DFT results

| Crystal | Space group | Theory | Volume [Å³/atom] |
|---|---|---|---|
| AgCsO2 | Pmmm | MACE-MPA-0 (machine-learned potential) | 20.4 |